SnBiSbTe4, neutral Bi-on-Sb antisite defect (BiSb) in a sheet, 28-atom host supercell, chemical potentials taken from the elemental phases by r2SCAN (remark: doubtful: it includes the strain energy of another functional's geometry) => energy of formation -0.37 eV
MgCd2Zn3O6 (magnesium cadmium zinc oxide) [P3m1, #156], neutral Zn self-interstitial (Zn_i), 36-atom host supercell, chemical potentials taken from the elemental phases by PET-OMat-S (machine-learned potential) => energy of formation 1.70 eV
Zn6S5Se [P3m1], neutral Se interstitial, 36-atom cell, from the pure elements by PBE => energy of formation 2.68 eV
SnSSe [P2_1/m, #11], neutral Se vacancy (VSe), +1.6% biaxial strain in the (100) plane (hexagonal {0001}), 24-atom supercell, referenced to the pure elements by PBE+D3(BJ) => energy of formation 1.45 eV
CaZn5O6 (calcium zinc oxide) [P3m1, #156], neutral O vacancy (VO) (site 2 of 6), 36-atom host supercell, chemical potentials taken from the elemental phases by PBEsol => energy of formation 3.95 eV
SnGe2 (tin germanide) [P-6m2, #187], neutral Ge-on-Sn antisite defect (GeSn) (next to 3 Ge and 1 Sn), Sn-rich environment, 36 atoms per supercell by PBEsol (remark: doubtful: it includes the strain energy of another functional's geometry) => energy of formation -0.03 eV
MnTe [P-3m1], neutral Te vacancy, 36-atom cell, Mn-rich by MACE-MPA-0 (machine-learned potential) => energy of formation 1.69 eV
GaAlN2 [P3m1], neutral Al vacancy, 36-atom cell, from the pure elements by PBE => energy of formation 8.87 eV
InSbTe3 [R3m], neutral Sb interstitial, 35-atom cell, from the pure elements by PBE+D3(BJ) => energy of formation 1.65 eV
GeC [P-6m2, #187], neutral Ge self-interstitial (Ge_i), Ge-rich environment, 36 atoms per supercell by LDA (remark: doubtful: it includes the strain energy of another functional's geometry) => energy of formation 6.43 eV
In4AlAs5 (indium aluminum arsenide) [Cm, #8], neutral In vacancy (VIn) (site 2 of 4), 30-atom host supercell, chemical potentials taken from the elemental phases by PBE+D3 (remark: doubtful: it includes the strain energy of another functional's geometry) => energy of formation 2.86 eV
MoSi4C5 [R3m], neutral C vacancy (site 4 of 5), 40-atom cell, from the pure elements by PET-OMAD-S (machine-learned potential) => energy of formation 2.91 eV
Ni2CuInSb (nickel copper indium antimonide) [P3m1, #156], neutral In-on-Sb antisite defect (InSb), 30-atom host supercell, chemical potentials taken from the elemental phases by PET-OMAD-S (machine-learned potential) => energy of formation 0.17 eV
TaMo3S6Se2 [Pm], neutral Mo interstitial, 24-atom cell, from the pure elements by PBE+D3(BJ) (remark: doubtful: the cells may differ in a second way, such as a distortion that only some of them made, so their differences needn't come from the stated change) => energy of formation 0.39 eV
CuPt-ordered Ga2AsSb, neutral Ga vacancy (VGa) (next to 3 As and 1 Sb), 28-atom host supercell, chemical potentials taken from the elemental phases by SevenNet-0 (machine-learned potential) => energy of formation 1.67 eV
Bi2Sb4Te9, neutral Sb-on-Te antisite defect (SbTe) (site 3 of 9) in a sheet, 30-atom host supercell, chemical potentials taken from the elemental phases by SevenNet-0 (machine-learned potential) => energy of formation 0.71 eV
InAlN2 (indium aluminum nitride) [R-3m, #166], neutral In-on-Al antisite defect (InAl), 28-atom host supercell, chemical potentials taken from the elemental phases by WC (remark: doubtful: it includes the strain energy of another functional's geometry) => energy of formation 3.61 eV
honeycomb Na2IrO3, neutral O vacancy (VO) (site 2 of 2), 36-atom host supercell, chemical potentials taken from the elemental phases by PBEsol => energy of formation 3.42 eV
wurtzite GaAs, neutral As vacancy (VAs), As-rich environment, 36 atoms per supercell by SevenNet-l3i5 (machine-learned potential) => energy of formation 2.54 eV
Li2PtSb (lithium platinum antimonide) [F-43m, #216], neutral Li-on-Pt antisite defect (LiPt), 32-atom host supercell, chemical potentials taken from the elemental phases by PBE => energy of formation 0.60 eV
InAlPAs [R3m, #160], neutral Al vacancy (VAl), 28-atom host supercell, chemical potentials taken from the elemental phases by PBE => energy of formation 3.89 eV
Hf4Al2CN [P-3m1, #164], neutral Al self-interstitial (Al_i), 32-atom host supercell, chemical potentials taken from the elemental phases by PBE (remark: doubtful: it includes the strain energy of another functional's geometry) => energy of formation 0.57 eV
InGaAlAs3 (indium gallium aluminum arsenide) [P1, #1], neutral In-on-Ga antisite defect (InGa) (site 2 of 2), 24-atom host supercell, chemical potentials taken from the elemental phases by revPBE (remark: doubtful: it includes the strain energy of another functional's geometry) => energy of formation 0.37 eV
CsAlMo2O8 (cesium aluminum molybdenum oxide) [P-3m1, #164], neutral Al-on-Mo antisite defect (AlMo), 36-atom host supercell, chemical potentials taken from the elemental phases by r2SCAN (remark: doubtful: it includes the strain energy of another functional's geometry) => energy of formation 5.15 eV